Computed values

HSE gives Zr2TaCN in C2 a volume of 13.9 Å³ per atom.